First-principles data

Within HSE06, the point defect As_Se (next to 2 Pb and 4 Sn) in PbSnSe₂ in P1̄ (1-in-12 replacement) (remark: doubtful: it includes the strain energy of another functional's geometry) is found to have a substitution energy of 0.94 eV.

In the lab, undoped WS2 (2H, P63/mmc) shows a band gap of 1.35 eV (single crystal, 300 K, indirect, optical absorption). Within HSE06+D3(BJ), the point defect Ge_S in tungstenite (tungsten disulphide) in P6₃/mmc (1-in-16 replacement) is found to have a calculated width of the largest electronic gap close to EF of 0.464 eV and a calculated HOMO-LUMO gap of 0.066 eV.

RuAl₂(0 0 1) in Fddd (film thickness 8.8 Å) was studied in HSE12s (remark: doubtful), where its WF equals 4.43 eV.

Within DD-RSH-CAM, Al₃GaGe₄Se₄ in Pm is found to have a calculated Eg of 1.55 eV.

The point defect W_Si (next to 6 Co and 3 Ti) in TiCoSi in P31m (1-in-9 replacement) was studied in r²SCAN, where its substitution energy equals 3.30 eV.

The point defect In_Ag⁰ (5-fold site) in La₂Ag₃Zn₄In in P4̄m2 (30-atom host supercell, chemical potentials taken from the elemental phases) was studied in r²SCAN, where its defect formation enthalpy ΔHf equals -0.49 eV.

MnAu₂Al in P4/mmm was studied in PBEsol+DMFT (remark: not the ground state), where its maximum dynamically screened moment of a d shell in the paramagnetic state equals 3.681 Bohr magnetons and its largest instantaneous d-shell magnetic moment equals 3.787 Bohr magnetons.

The point defect Ga_Si in wurtz-stannite Cu₂HgSiSe₄ (1-in-4 replacement) was studied in WC (remark: doubtful: it includes the strain energy of another functional's geometry), where its substitution energy equals -0.25 eV.

ordered Cd₀.₅Zn₀.₅O(0 1 0) in Cmc2₁ (film thickness 6.3 Å) was studied in HSE06, where its average distance from each atom to its closest neighbor equals 1.977 angstrom, its film thickness t from the outermost nuclear positions equals 4.902 angstrom and its shortest interatomic distance equals 1.915 angstrom.

Within HSE06, La₃Ni₂N₃P₂ in I4/mmm (remark: doubtful: it includes the strain energy of another functional's geometry) is found to have a heat of formation of -1.28 eV atom⁻¹.

La₂PtCu₃Al₄ in C222 was studied in r²SCAN, where its DOS near EF (about ±0.4 eV) equals 0.601 states/eV per atom.

Within HSE06, Ag substituting for Ir in TiIr2Al in I4/mmm (1 in 16) is found to have a substitution energy of 3.02 eV.

Hf₄Zr₂CO₂ in C2/m was studied in vdW-DF2, where its calculated Eg equals 0.00 eV.

Within GW (G0W0 from r2SCAN), the point defect v_Al⁰ (site 3 of 4) in ordered Ga₀.₂Al₀.₈N in Cm (50-atom supercell) is found to have a calculated width of the largest electronic gap close to EF of 2.196 eV and a calculated HOMO-LUMO gap of 1.664 eV.

Within PBEsol+DMFT, RhZn₂Ga in P6₃/mmc is found to have a maximum dynamically screened moment of a d shell in the paramagnetic state of 0.050 Bohr magnetons, a largest instantaneous d-shell magnetic moment of 1.061 Bohr magnetons and a m*/m_band of 1.035.

MgZrPd₂(1 1 0) in Fm3̄m (film thickness 11.4 Å) was studied in HSE06, where its WF equals 3.84 eV.